Simulation summary

Within HSE06, a F substitutional on C (6-fold site) in Al6C3N2 [R-3m] (1 in 12) is found to have a substitutional energy of 0.08 eV.
A Co substitutional on Al in FeSi-type PtAl (1 in 16) was studied in PBEsol, where its substitutional energy equals 2.75 eV.
Within rev-vdW-DF2, a Rh substitutional on Ir in LaIr2B2N [I4/mmm] (1 in 10) (remark: doubtful: it includes the strain energy of another functional's geometry) is found to have a substitutional energy of -0.11 eV.
Within r2SCAN, a Fe substitutional on Pd (5-fold site) in Y2Pd3ZnSi4 [P-4m2] (1 in 12) is found to have a substitutional energy of 0.97 eV.
Within LDA, Br substituting for F (site 3 of 3) in Mg2AgF5 [Cmcm] (1 in 30) (remark: doubtful: it includes the strain energy of another functional's geometry) is found to have a substitutional energy of 2.91 eV.
Within PBEsol, a Mg substitutional on Cu in copper nitride (Cu3N) [Pm-3m] (1 in 24) (remark: doubtful) is found to have a substitutional energy of -0.78 eV.
Within SevenNet-l3i5 (machine-learned potential), Ba substituting for Nb in fergusonite YNbO4 [C2/c] (1 in 4) (remark: doubtful) is found to have a substitutional energy of 7.80 eV.
Te substituting for S (4-fold site) in RuCo8S8 [I4/mmm] (1 in 16) was studied in PBEsol, where its substitutional energy equals 1.61 eV.
Pt substituting for Au (14-fold site) in Mg4Au3Cu [R-3m] (1 in 12) was studied in PET-OMat-S (machine-learned potential), where its substitutional energy equals -0.49 eV.
Within BEEF-vdW, a P substitutional on O (site 2 of 5) in Li4MoO5 [P-1] (1 in 20) (remark: doubtful: it includes the strain energy of another functional's geometry) is found to have a substitutional energy of 6.60 eV.
Within PBEsol, an As substitutional on Sb (5-fold site) in Sr2Rh4BiSb3 [C222] (1 in 9) is found to have a substitutional energy of -0.08 eV.
Within r2SCAN, Nb substituting for Mg in chalcopyrite MgSiAs2 [I-42d] (1 in 16) (remark: doubtful) is found to have a substitutional energy of 2.80 eV.
Within MACE-MPA-0 (machine-learned potential), a Te substitutional on Sn in černýite (copper cadmium tin sulfide) (1 in 4) is found to have a substitutional energy of 1.96 eV.
A Pb substitutional on Al (4-fold site) in Sr2Pt4Al3Si [C222] (1 in 9) was studied in r2SCAN, where its substitutional energy equals 1.62 eV.
Within PBEsol, Ge substituting for C in Ti2GaC MAX phase [P63/mmc] (1 in 8) is found to have a substitutional energy of 3.94 eV.
A S substitutional on As (site 4 of 5) in In7GaAs5Sb3 [Pm] (1 in 10) was studied in LDA (remark: doubtful: it includes the strain energy of another functional's geometry), where its substitutional energy equals -0.31 eV.